Calculated properties

WC predicts that RbTlBa2Br6 in R3 has a directional harmonic mean hole mass ⟨1/m_h*⟩⁻¹ of 7.468 m_e.

r2SCAN+D4 gives N2H8AtCl in F-43m a directional harmonic mean hole mass ⟨1/m_h*⟩⁻¹ of 1.935 m_e, a highest Γ-point phonon frequency of the simulation cell of 3270 1/cm and a NH4At–NH4Cl mixing energy (P-43m endmembers as reference) of 27.53 meV per atom.

DFT-PBEsol gives PbLu2O4 in Cmcm a directional harmonic mean hole mass ⟨1/m_h*⟩⁻¹ of 0.933 m_e and a highest Γ-point phonon frequency of the simulation cell of 544.9 1/cm.

DFT (r2SCAN) predicts that Pb3Sn2ZnTe6 in C2/m (remark: doubtful) has a directional harmonic mean hole mass ⟨1/m_h*⟩⁻¹ of 0.108 m_e.

DFT (r2SCAN) predicts that Pb3Mg2S3Se2 in R3m has a directional harmonic mean hole mass ⟨1/m_h*⟩⁻¹ of 0.263 m_e.

optB88-vdW predicts that NaLaTe2 in R-3m has a directional harmonic mean hole mass ⟨1/m_h*⟩⁻¹ of 0.869 m_e, a Hill-averaged shear modulus G_H of 19.57 GPa, a Young's modulus (Voigt–Reuss–Hill average) of 49.18 GPa, a second-order elastic constant C11 of 65.23 GPa and a second-order elastic constant C12 of 18.78 GPa.

DFT (r2SCAN) predicts that MgLu2SiO6 in R-3 (remark: doubtful) has a directional harmonic mean hole mass ⟨1/m_h*⟩⁻¹ of 2.254 m_e.

HSE06+D3(BJ) gives ScSiSe3 in R-3 a directional harmonic mean hole mass ⟨1/m_h*⟩⁻¹ of 1.590 m_e, a Hill-averaged shear modulus G_H of 25.42 GPa, a Young's modulus (Voigt–Reuss–Hill average) of 62.57 GPa, a second-order elastic constant C11 of 115.4 GPa, a second-order elastic constant C12 of 26.30 GPa and a second-order elastic constant C13 of 13.81 GPa.

DFT-PBEsol gives HgMg3Te2Se2 in Cmm2 a directional harmonic mean hole mass ⟨1/m_h*⟩⁻¹ of 0.276 m_e, a Hill-averaged shear modulus G_H of 13.15 GPa, a Young's modulus (Voigt–Reuss–Hill average) of 35.65 GPa, a highest Γ-point phonon frequency of the simulation cell of 284.4 1/cm, a HgMg3Se4–HgMg3Te4 mixing energy (P-43m endmembers as reference) of 13.46 meV per atom and a Poisson's ratio (Voigt–Reuss–Hill average) of 0.355.

rVV10 gives AlSbSe3 in C2/m a directional harmonic mean hole mass ⟨1/m_h*⟩⁻¹ of 0.838 m_e, a Hill-averaged shear modulus G_H of 9.06 GPa, a Young's modulus (Voigt–Reuss–Hill average) of 24.07 GPa and a Poisson's ratio (Voigt–Reuss–Hill average) of 0.329.

LAK predicts that SnZrPb2O7 in C2 has a directional harmonic mean hole mass ⟨1/m_h*⟩⁻¹ of 2.224 m_e.

r2SCAN+D3(BJ) predicts that CsRbHfCl2I4 in Cm (remark: doubtful) has a directional harmonic mean hole mass ⟨1/m_h*⟩⁻¹ of 1.316 m_e.

vdW-DF2 predicts that CsAgSi2 in P4_2/mmc has a directional harmonic mean hole mass ⟨1/m_h*⟩⁻¹ of 0.779 m_e and a highest Γ-point phonon frequency of the simulation cell of 662.7 1/cm.

hybrid DFT (HSE06) predicts that Mg4Te7O in R3 has a directional harmonic mean hole mass ⟨1/m_h*⟩⁻¹ of 0.433 m_e.

hybrid DFT (HSE06) predicts that SrSiAs2 in I-42d has a directional harmonic mean hole mass ⟨1/m_h*⟩⁻¹ of 0.287 m_e.

DFT (r2SCAN) predicts that SrAg2S2 in P-3m1 has a directional harmonic mean hole mass ⟨1/m_h*⟩⁻¹ of 0.440 m_e.

DFT (r2SCAN) gives In3Al2P4Sb in Imm2 a directional harmonic mean hole mass ⟨1/m_h*⟩⁻¹ of 0.359 m_e.

DFT-PBEsol gives AuGaS2 in R-3m a directional harmonic mean hole mass ⟨1/m_h*⟩⁻¹ of 0.534 m_e, a Hill-averaged shear modulus G_H of 22.99 GPa, a Young's modulus (Voigt–Reuss–Hill average) of 63.00 GPa, a second-order elastic constant C11 of 100.0 GPa and a second-order elastic constant C12 of 40.09 GPa.

mBEEF gives MgBe3Se4 in P6_3mc a directional harmonic mean hole mass ⟨1/m_h*⟩⁻¹ of 0.561 m_e.

WC predicts that SrSnO2 in Pmmn (remark: doubtful) has a directional harmonic mean hole mass ⟨1/m_h*⟩⁻¹ of 1.815 m_e.

HSE06+D3(BJ) predicts that Cd2HgS2Se in P1 has a directional harmonic mean hole mass ⟨1/m_h*⟩⁻¹ of 0.758 m_e.

DFT (LDA) predicts that NbVO5 in Ama2 (remark: doubtful) has a directional harmonic mean hole mass ⟨1/m_h*⟩⁻¹ of 3.163 m_e.

DFT (r2SCAN) predicts that SrPbMo2O8 in I-4 has a directional harmonic mean hole mass ⟨1/m_h*⟩⁻¹ of 2.010 m_e, a highest Γ-point phonon frequency of the simulation cell of 893.7 1/cm and a PbMoO4–SrMoO4 mixing energy (I41/a endmembers as reference) of -0.271 meV per atom.

DFT-PBEsol predicts that BaMg3O4 in Cmmm (remark: doubtful) has a directional harmonic mean hole mass ⟨1/m_h*⟩⁻¹ of 1.039 m_e.